DFT results

PBEsol on HSE06 geometries predicts that the Ti_Hf–Hᵢ pair in HfO₂ [No. 29] (charge -3, spin 1, about C1 symmetry, nucleus: Hf with 7 O at 2.04 to 2.28 Å, 3.51 Å from the atom with the most spin) (remark: the electron may be partly the host's own) has a net spin on the atom (in its Voronoi cell) of 0.006 electrons.
r2SCAN on HSE06 geometries gives Rh_Zr in baddeleyite (ZrO₂) (charge -2, spin 1/2, about C1 symmetry, nucleus: O with 3 Zr at 2.04 to 2.20 Å, 4.63 Å from the atom with the most spin) (remark: this charge is never the stable one) a net spin on the atom (in its Voronoi cell) of 0.005 electrons.
r2SCAN on HSE06 geometries predicts that the Ga_Hf–W_Hf pair in ordered Hf₀.₅Zr₀.₅O₂ [No. 7] (polar orthorhombic phase, Hf and Zr in alternate (001) planes, charge -2, spin 3/2, about C1 symmetry, nucleus: Zr with 7 O at 2.04 to 2.25 Å, 3.43 Å from the atom with the most spin) has a net spin on the atom (in its Voronoi cell) of 0.011 electrons.
PBEsol on HSE06 geometries gives Cd_Si in zincblende Si₀.₅Ge₀.₅ [No. 216] (an ordered alloy, charge 0, spin 1, about C3v symmetry, nucleus: Cd with 4 Ge at 2.50 to 2.60 Å, part of the defect, 2.6 Å from the atom with the most spin) (remark: the ground state is unsure; probably depends on the cell's size) a net spin on the atom (in its Voronoi cell) of 0.143 electrons.
r2SCAN on HSE06 geometries gives the F_O–F_O pair in rutile (TiO₂) (charge +1, spin 1/2, about C1 symmetry, nucleus: O with 3 Ti at 1.86 to 2.04 Å, 2.04 Å from the atom with the most spin) (remark: this charge is never the stable one) a net spin on the atom (in its Voronoi cell) of 0.010 electrons.